LaRhPdIn2(100) in P4/nmm, no. 129, 6.8 Å slab by DFT-r2SCAN => E_vac − EF 3.72 eV
ordered Mg0.2Cd0.8O(001) in I4/m, no. 87, 4.6 Å slab by DFT-r2SCAN => valence band maximum below the vacuum level 5.01 eV
RuRhGa2 in P4/mmm, no. 123, neutral Rh vacancy (V_Rh), supercell size: 32 atoms by PBEsol+DMFT => largest long-lived d-shell local moment in the paramagnetic state 0.086 μB, max. instantaneous d moment 1.445 μB
Eu2Hf2O7 in Fd-3m, no. 227, neutral Eu vacancy (V_Eu), supercell size: 44 atoms, reference: pure elements by MACE-MPA-0 (machine-learned potential) => formation enthalpy 10.21 eV
SrYLuF8 in C2, no. 5 by DFT-PBEsol => threshold energy for strong absorption (10 per micrometer) 7.992 eV, optical reflectance for 589 nm light 5.842 %, index of refraction at 589 nm 1.637, k (589 nm) 0.000, index of refraction at 193 nm 1.828, k (193 nm) 0.000
HfZr3Ti4N8 in R3m, no. 160, vanadium incorporated on the Ti sublattice (site 3 of 4), with 8.33% vanadium by DFT-r2SCAN => mean density of states in a window of roughly ±0.4 eV centred on EF 0.380 states/eV per atom
Mn3FeS6 in R-3, no. 148 by DFT-HSE06 => maximum spin magnetic moment on a single atom 4.255 μB
Mg15PdC8 in F-43m, no. 216 by MS1 (remark: doubtful: the moment doesn't fit the electron count, so bands are partly filled on this k-mesh) => maximum spin magnetic moment on a single atom 0.414 μB
Mg8LaSb6 in R-3, no. 148, Bi incorporated on the Sb sublattice (Bi_Sb), substitution level 1/12 by r²SCAN+SOC => mean density of states in a window of roughly ±0.4 eV centred on EF 0.224 states/eV per atom
MnCo2Ga3(110) in P4/mmm, no. 123, 7.8 Å slab by PBEsol+DMFT => largest long-lived d-shell local moment in the paramagnetic state 3.152 μB, max. instantaneous d moment 3.386 μB
Pd4Au4Bi in I4/mmm, no. 139 by DFT-PBEsol => bulk modulus K 166 GPa
Hf3Cu in P4/mmm, no. 123 by PET-OMat-S (machine-learned potential) => bulk modulus K 115 GPa
Ba4SnP in P4/mmm, no. 123 by MACE-MPA-0 (machine-learned potential) => bulk modulus K 25 GPa
Si2Se, sheet by SG4 => valence band maximum below the vacuum level 4.63 eV
Ba2Zn3Ga4Sn in P-4m2, no. 115, neutral native Ba interstitial (Ba_i), supercell size: 30 atoms by DFT-HSE06 => mean density of states in a window of roughly ±0.4 eV centred on EF 0.242 states/eV per atom
HfZrCN(11-20) in P3m1, no. 156, 4.8 Å slab by HSEsol => mean density of states in a window of roughly ±0.2 eV centred on EF 0.436 states/eV per atom
zircon GdVO4, Br incorporated on the O sublattice (Br_O), substitution level 1/24 by DFT-HSE06 => calculated highest occupied to lowest unoccupied eigenvalue gap 2.462 eV, net spin magnetization integrated over the cell 43 μB, maximum spin magnetic moment on a single atom 6.946 μB
Ba3Mg2(101) in P4/mmm, no. 123, 8.4 Å slab by DFT-PBEsol => specific surface energy 0.50 J m-2
CsLiMgS2 in C2/m, Br substituting for S (5-fold site), 1 in 12 by r²SCAN+rVV10 (remark: doubtful) => substitution energy E_sub 1.96 eV
TiSi7C8 in P3m1, no. 156, N incorporated on the C sublattice (N_C) (site 4 of 8), with 4.17% nitrogen by MN15-L (remark: doubtful) => net spin magnetization integrated over the cell 1 μB, maximum spin magnetic moment on a single atom 0.205 μB
L12 AuCu3 in Pm-3m, Mn substituting for Au, 1 in 8 by DFT-r2SCAN => cell length a 3.728 angstrom, mean distance between the dopant and its 12 nearest neighbours 2.603 angstrom, change in average atomic volume -0.667 %
Ba2Mg3Pt2(110) in C2/m, no. 12, 12.0 Å slab by DFT-PBEsol => specific surface energy 0.85 J m-2
CmPd3, (111) film, thickness ≈ 7 Å, Pb substituted for the outermost Cm by DFT-HSE06 => calculated Eg 0.00 eV
SrAuP in I41md, (100) surface, 4.3 Å film by SG4 => calculated Eg 0.39 eV